DFT results

Formula  Space group  Case  Method  Remark  Result
(0 0 1)-oriented CuNiZr₂ surface  P2₁/m  11.9 Å thick film  HSE06  -  density of states within about 0.2 eV of the Fermi energy 0.588 states/eV per atom
(0 1 0)-oriented Ru₂MoZr₃Si₃ surface  Amm2  11.8 Å thick film  r²SCAN  -  surface formation energy 2.63 J m-2
Pd₄ScBa₂Sb₃  C222  Rb replacing Ba (Rb_Ba), substitution level 1/6  OFR2  -  density of states within about 0.4 eV of the Fermi energy 0.562 states/eV per atom
(10-10)-oriented Ga₆Ni₂Co surface  P-3m1  6.9 Å thick film  r²SCAN  -  work function 4.49 eV
CuPd₇P₂  Fmmm  Au replacing Pd (Au_Pd) (12-fold site), substitution level 1/21  r²SCAN  -  density of states within about 0.4 eV of the Fermi energy 0.440 states/eV per atom
AgIr₃La₂Sb₄  P-4m2  -  rev-vdW-DF2  -  density of states within about 0.4 eV of the Fermi energy 0.477 states/eV per atom
diindium trisulfide  P-1  P replacing S (P_S) (site 1 of 3), substitution level 1/18  GGA-PBEsol  doubtful  total spin magnetic moment of the cell 0.317 Bohr magnetons; maximum site-projected spin moment 0.091 Bohr magnetons
Zr2Pt12CuAg  I4/mmm  -  PET-OMAD-S (machine-learned potential)  -  polycrystalline shear modulus in the Voigt-Reuss-Hill approximation 86.31 GPa; Young's modulus (Voigt–Reuss–Hill average) 229.9 GPa; highest zone-center phonon frequency of the computed cell 203.1 cm-1; mixing enthalpy with respect to P4/mmm ZrPt₆Cu and P4/mmm ZrPt₆Ag 3.757 meV/atom; νH 0.332; longitudinal acoustic velocity (polycrystalline average) 4.334 km s⁻¹